Task: estimate the r²SCAN+rVV10 with HSE06 band edges result for a Br_S center in hexagonal cadmium sulfide (chemical potentials referenced to the elemental phases) (remark: not checked against measurements).
Answer: formation energy with the Fermi level at midgap -0.29 eV and equilibrium charge state for a mid-gap Fermi level 1 e

Task: estimate the r²SCAN with HSE06 band edges result for a Pb_Be center in wurtzite beryllium oxide (chemical potentials referenced to the elemental phases) (remark: not converged with the cell's size; not checked against measurements).
Answer: formation energy with the Fermi level at midgap 10.36 eV and equilibrium charge state for a mid-gap Fermi level 0.00 e

Task: estimate the rev-vdW-DF2 with HSE06 band edges result for Ir on Li's site in ferroelectric LiNbO3 (space group R3c) (with the pure elements as reservoirs) (remark: not checked against measurements).
Answer: formation energy with the Fermi level at midgap 3.56 eV and equilibrium charge state for a mid-gap Fermi level 2 e

Q: What does HSE06 give for an Ag_i center in sellaite (magnesium fluoride) (chemical potentials referenced to the elemental phases) (remark: a lower state may be missing; the guest may have taken a host atom's site; not checked against measurements)?
A: The formation energy with the Fermi level at midgap is 4.18 eV, the equilibrium charge state for a mid-gap Fermi level is 1 e, the formation energy (charge +2, Fermi level at VBM) is -2.73 eV, the formation energy (charge +1, Fermi level at VBM) is -0.55 eV and the formation energy (charge -1, Fermi level at VBM) is 14.22 eV.

Task: estimate the r²SCAN with HSE06 band edges result for a Pd_i center in rutile germanium dioxide (chemical potentials referenced to the elemental phases) (remark: a lower state may be missing; not checked against measurements).
Answer: formation energy with the Fermi level at midgap 5.80 eV and equilibrium charge state for a mid-gap Fermi level 2 e

Q: What does r²SCAN with HSE06 band edges give for an Er_Ga center in ordered Ga0.875Al0.125As (space group No. 216) (ordered alloy, Wyckoff 24g, coordinated by 4 As at an average 2.46 Å, chemical potentials set to the elemental phases (all Δμ = 0)) (remark: the guest's 4f shell is frozen; not checked against measurements)?
A: The formation energy with the Fermi level at midgap is -0.43 eV and the equilibrium charge state for a mid-gap Fermi level is 0.00 e.

Q: What does rev-vdW-DF2 with HSE06 band edges give for Hf on Ga's site in GaAl3P4 (space group P-43m) (an ordered alloy, with the pure elements as reservoirs) (remark: not checked against measurements)?
A: The formation energy with the Fermi level at midgap is 0.46 eV and the equilibrium charge state for a mid-gap Fermi level is 1 e.

Q: What does r²SCAN with HSE06 band edges give for a Hf_Ga center in ordered Ga0.75Al0.25P (space group No. 215) (atomically ordered alloy, each species in equilibrium with its pure elemental phase) (remark: not checked against measurements)?
A: The formation energy with the Fermi level at midgap is 0.55 eV and the equilibrium charge state for a mid-gap Fermi level is 1 e.